Calculated properties

According to GGA-PBEsol, ZrTaC2 [R-3m] (+1.5% shear strain between [1-100] and [0001]) has a density of electronic states g(E) within roughly 0.2 eV on either side of the Fermi level of 0.275 states/eV per atom and an average electron speed at the Fermi level of 7.424 10⁵ m/s.
At the GGA-PBE level, In2GaNAs2 [P3m1] (at 3 GPa) shows a density of electronic states g(E) within roughly 0.2 eV on either side of the Fermi level of 0.182 states/eV per atom.
According to revPBE, SbVO4 [Cmmm] (lattice parameters set to SbNbO4 values) has a density of electronic states g(E) within roughly 0.2 eV on either side of the Fermi level of 0.571 states/eV per atom, a near-E_F spin polarization of 66.77 % and a highest spin magnetic moment among all atomic sites of 1.343 Bohr magnetons.
According to r²SCAN, Pt3NiGeSi3 [Pm] (+2% uniaxial strain along [001]) has a density of electronic states g(E) within roughly 0.2 eV on either side of the Fermi level of 0.289 states/eV per atom, a total energy per atom referenced to zero strain of 3.427 meV atom⁻¹ and a longitudinal stress in uniaxial tension (+) or compression (−) of 3.607 GPa.
At the PW91 level, Cu6GaPb [Pmm2] shows a density of electronic states g(E) within roughly 0.2 eV on either side of the Fermi level of 0.292 states/eV per atom.
According to AM05, rock-salt HfC has a density of electronic states g(E) within roughly 0.2 eV on either side of the Fermi level of 0.145 states/eV per atom.
According to GGA-PBE, In3NAs2 [P3m1] has a density of electronic states g(E) within roughly 0.2 eV on either side of the Fermi level of 0.123 states/eV per atom.
At the r2SCAN+rVV10 level, MnRh2Lu [Fm-3m] shows a density of electronic states g(E) within roughly 0.2 eV on either side of the Fermi level of 0.453 states/eV per atom, an average electron speed at the Fermi level of 4.321 10⁵ m/s, a near-E_F spin polarization of 26.72 % and a highest spin magnetic moment among all atomic sites of 4.034 Bohr magnetons.